Computed values

rhombohedral WS$_{2}$, +4.5% shear strain between [11-20] and [0001] by HSE06+D3 => calculated direct gap E$_{g}$,dir 2.418 eV, ΔE vs. the undeformed cell 0.714 meV/atom, shear stress τ 0.459 GPa [lab value: unstrained WS2 (3R, R3m): smallest direct gap = 2.06 eV (77 K, A exciton transition energy, exciton binding not added)]
SnOs$_{2}$Ti (space group Fm$\bar{3}$m) by HSE06 => calculated direct gap E$_{g}$,dir 1.357 eV, polycrystalline shear modulus in the Voigt-Reuss-Hill approximation 147.7 GPa, Hill-averaged Young's modulus 374.0 GPa, c$_{11}$ 450.6 GPa, c$_{12}$ 174.5 GPa, c$_{44}$ 154.4 GPa